Within rMS-RPBEl, AuCu$_2$Zn (I4/mmm) is found to have an electronic density of states near the Fermi level (within about 0.2 eV) of 0.285 states/eV per atom and an avg. Fermi velocity v$_F$ of 11.58 10⁵ m/s.

Within BLYP, the (10-10) surface of Hf6NiSe2 (P-62m) (19.0 Å film) is found to have an electronic density of states near the Fermi level (within about 0.2 eV) of 0.819 states/eV per atom.

Within r2SCAN+SOC, a (110)-oriented surface of molybdenum monophosphide (MoP) (I4$_1$md) (6.8 Å thick film) is found to have an electronic density of states near the Fermi level (within about 0.2 eV) of 0.762 states/eV per atom.

Within mBEEF, Ni3GeSi (P-6m2) is found to have an electronic density of states near the Fermi level (within about 0.2 eV) of 0.424 states/eV per atom.

Within DFT-PBEsol, a (10-10) film of RuZn2Si (about 10 Å thick (on the ordered crystal's own axes), with Rh for the outermost Ru) (remark: doubtful) is found to have an electronic density of states near the Fermi level (within about 0.2 eV) of 0.329 states/eV per atom.

Within DFT-PBEsol, the (100) surface of AuCu2NiSn2 (C2/m) (19.5 Å film) is found to have an electronic density of states near the Fermi level (within about 0.2 eV) of 0.384 states/eV per atom.

A (101)-oriented surface of manganese aluminum (MnAl) (P4/mmm) (10.7 Å thick film) was studied in HISS, where its electronic density of states near the Fermi level (within about 0.2 eV) equals 0.278 states/eV per atom, its spin polarisation in the vicinity of the Fermi level equals -27.28 % and its maximum spin magnetic moment on a single atom equals 4.071 μ_B.

Within DFT (LDA), the (001) surface of PuPt (Cmcm) (17.0 Å film) is found to have an electronic density of states near the Fermi level (within about 0.2 eV) of 4.136 states/eV per atom, a spin polarisation in the vicinity of the Fermi level of 88.08 % and a maximum spin magnetic moment on a single atom of 4.983 μ_B.

A (001)-oriented surface of Sr$_3$MgIn (Cmcm) (11.5 Å thick film) was studied in DFT-PBEsol, where its electronic density of states near the Fermi level (within about 0.2 eV) equals 0.764 states/eV per atom.

A (110)-oriented surface of Ti$_5$NiGa$_4$ (P4/mmm) (5.9 Å thick film) was studied in hybrid DFT (HSE06) (remark: doubtful), where its electronic density of states near the Fermi level (within about 0.2 eV) equals 0.583 states/eV per atom.

Pd5Sn (Cmmm) was studied in DFT (LDA), where its electronic density of states near the Fermi level (within about 0.2 eV) equals 0.698 states/eV per atom.

Within DFT (LDA), a (001) film of Fe$_2$PdNi$_6$ (~7 Å thick, indexed on the ordered crystal's axes) is found to have an electronic density of states near the Fermi level (within about 0.2 eV) of 1.376 states/eV per atom, a spin polarisation in the vicinity of the Fermi level of -72.43 % and a maximum spin magnetic moment on a single atom of 2.817 μ_B.

Within r2SCAN+rVV10, a (11$\bar{2}$0)-oriented surface of V$_4$ZnGeC$_2$ (P$\bar{6}$m2) (5.9 Å thick film) is found to have an electronic density of states near the Fermi level (within about 0.2 eV) of 0.759 states/eV per atom.

A (110)-oriented surface of LaScZn$_2$ (P4/mmm) (9.7 Å thick film) was studied in HSE12s (remark: doubtful), where its electronic density of states near the Fermi level (within about 0.2 eV) equals 0.829 states/eV per atom.

A (110)-oriented surface of TaVW$_4$ (P4/mmm) (6.7 Å thick film) was studied in r2SCAN+SOC, where its electronic density of states near the Fermi level (within about 0.2 eV) equals 0.883 states/eV per atom.

Pd2Au3Sn2 (C2/m) was studied in r2SCAN+SOC, where its electronic density of states near the Fermi level (within about 0.2 eV) equals 0.270 states/eV per atom.

Within vdW-DF3-opt1, a (110)-oriented surface of Ba$_2$Zn (I4/mmm) (14.3 Å thick film) is found to have an electronic density of states near the Fermi level (within about 0.2 eV) of 1.169 states/eV per atom.

Within r2SCAN+rVV10, the (10-10) surface of Ti2Co3Ga (P-3m1) (7.1 Å film) (remark: doubtful) is found to have an electronic density of states near the Fermi level (within about 0.2 eV) of 0.518 states/eV per atom, a spin polarisation in the vicinity of the Fermi level of 33.34 % and a maximum spin magnetic moment on a single atom of 1.553 μ_B.

The (010) surface of orthorhombic Cu2GeSe3 (Imm2) (11.7 Å film) was studied in DFT-PBEsol, where its electronic density of states near the Fermi level (within about 0.2 eV) equals 0.132 states/eV per atom.

A (010)-oriented surface of Ti$_5$MoC$_6$ (C2/m) (13.7 Å thick film) was studied in MS-B86bl, where its electronic density of states near the Fermi level (within about 0.2 eV) equals 0.326 states/eV per atom.

Within DFT-PBEsol, a (001)-oriented surface of TiGaAl (I4$_1$/amd) (6.0 Å thick film) is found to have an electronic density of states near the Fermi level (within about 0.2 eV) of 0.479 states/eV per atom.

A (110) film of CaYPt$_2$ (~10 Å thick, indexed on the ordered crystal's axes) was studied in DFT (r2SCAN), where its electronic density of states near the Fermi level (within about 0.2 eV) equals 0.461 states/eV per atom.

Within DFT (LDA), IrRh$_3$ (I4/mmm) is found to have an electronic density of states near the Fermi level (within about 0.2 eV) of 1.156 states/eV per atom and an avg. Fermi velocity v$_F$ of 4.888 10⁵ m/s.

Within OFR2, a (0001)-oriented surface of Mg$_4$NiCu$_2$ (R$\bar{3}$m) (21.0 Å thick film) is found to have an electronic density of states near the Fermi level (within about 0.2 eV) of 0.440 states/eV per atom.

Zr$_8$Au (I4/mmm) was studied in DFT (LDA), where its electronic density of states near the Fermi level (within about 0.2 eV) equals 1.353 states/eV per atom.

The (10-10) surface of Mg2Ag3In (P-3m1) (8.1 Å film) was studied in DFT-PBEsol (remark: doubtful), where its electronic density of states near the Fermi level (within about 0.2 eV) equals 0.307 states/eV per atom.

Within WC, a (11$\bar{2}$0)-oriented surface of AlNbC$_2$ (R$\bar{3}$m) (4.7 Å thick film) is found to have an electronic density of states near the Fermi level (within about 0.2 eV) of 0.436 states/eV per atom.

A (101)-oriented surface of W$_2$Co (I4/mcm) (9.2 Å thick film) was studied in DFT-PBEsol, where its electronic density of states near the Fermi level (within about 0.2 eV) equals 1.057 states/eV per atom.

A (11$\bar{2}$0)-oriented surface of Sr$_2$CuSi (R3m) (6.2 Å thick film) was studied in MS-B86bl, where its electronic density of states near the Fermi level (within about 0.2 eV) equals 0.510 states/eV per atom.

Within HISS, a (100)-oriented surface of PtPdZn$_4$ (C2/m) (12.2 Å thick film) is found to have an electronic density of states near the Fermi level (within about 0.2 eV) of 0.203 states/eV per atom.

A (110)-oriented surface of TiNb$_2$Mo (Fm$\bar{3}$m) (11.3 Å thick film) was studied in r2SCAN+SOC (remark: doubtful), where its electronic density of states near the Fermi level (within about 0.2 eV) equals 1.413 states/eV per atom.

Within DFT (r2SCAN), a (311)-oriented surface of platinum (Pt) (7.1 Å thick film) is found to have an electronic density of states near the Fermi level (within about 0.2 eV) of 1.536 states/eV per atom.